| compound | case | theory | average Born effective charge of Zr [e] | average Born effective charge of O [e] |
|---|---|---|---|---|
| t-phase ZrO2 (space group P42/nmc) | clamped to the polar phase's (101) plane at -2% biaxial strain, in its own lowest orientation | r²SCAN+rVV10 | 5.45 | -2.73 |